Computed values

| Crystal | Symmetry | Case | Functional | Remark | Highest zone-center phonon [cm⁻¹] |
|---|---|---|---|---|---|
| BaAuCd3 | I4mm | - | DFT-PBEsol | without LO-TO splitting | 135 |
| trigonal HfMo3S6Te2 | P3m1 | - | r2SCAN+D3(BJ) | without LO-TO splitting | 437 |
| Ba4SeTe3 | Cmmm | +1.6% biaxial strain in the (001) plane, other dimensions held | DFT (r2SCAN) | without LO-TO splitting | 117 |
| pyrite-type SiN2 | - | uniaxial [111] strain of +2%, laterally clamped | DFT (r2SCAN) | without LO-TO splitting | 1005 |
| rhombohedral LaPdCuZn | R3m | - | SevenNet-l3i5 (machine-learned potential) | without LO-TO splitting | 200 |
| Al2S2Se | Cc | - | HISS+SOC | without LO-TO splitting | 518 |
| GaAl2N2Sb | I-4m2 | - | PET-OMat-S (machine-learned potential) | without LO-TO splitting | 649 |
| CsIF6 | R-3m | - | SevenNet-l3i5 (machine-learned potential) | without LO-TO splitting | 512 |
| rhombohedral SbGaF6 | R-3 | using the SbAlF6 cell parameters | DFT (r2SCAN) | without LO-TO splitting | 579 |
| rhombohedral CaMgBiCl | R-3m | - | r2SCAN+D3(BJ) | without LO-TO splitting | 256 |
| MgHg2ZnTe4 | P-4m2 | on the lattice of CdHg2ZnTe4 | hybrid DFT (HSE06) | without LO-TO splitting | 268 |
| monoclinic ordered Ba0.25Sr0.5Ca0.25Te | P2/m | ε_biax = -0.5% in the (100) plane | DFT-PBEsol | without LO-TO splitting | 168 |